{"compound": "Au8Ge", "space_group": "I4/mmm", "system": "(110) surface, 6.2 Å film", "method": "DFT (PBEsol)", "specific surface energy [J/m^2]": 1.12}